| compound | space group | method | atomic volume [A^3/atom] |
|---|---|---|---|
| TiRuPtAl | I-4m2 | HISS | 14.1 |
| MgZrAg | P4/nmm | r2SCAN+SOC | 20.4 |
| BiSb<sub>3</sub>Se<sub>4</sub>Te<sub>2</sub> | Pm | rVV10 | 30.7 |
| SrZn<sub>2</sub>As<sub>2</sub> | I4/mmm | HSE06 | 22.0 |
| TiWMoSi<sub>6</sub> | Fmm2 | r2SCAN+SOC | 13.6 |
| Mg<sub>2</sub>NiPd<sub>3</sub>Al<sub>2</sub> | I4mm | r²SCAN | 14.5 |
| MnZnCl<sub>2</sub> | C2/m | r²SCAN | 26.9 |
| Ga<sub>5</sub>Al<sub>2</sub>P<sub>4</sub>As<sub>3</sub> | R3m | PBEsol | 21.3 |
| Al2In2N2PAs | P1 | SCAN+rVV10 | 17.3 |
| HgZn<sub>3</sub>STe<sub>3</sub> | R3m | HSE06 | 28.2 |
| Hf<sub>4</sub>AuGa | I422 | PBEsol | 19.6 |
| Zr<sub>3</sub>Se<sub>4</sub>Te<sub>2</sub> | P3m1 | HSE06+D3(BJ) | 25.1 |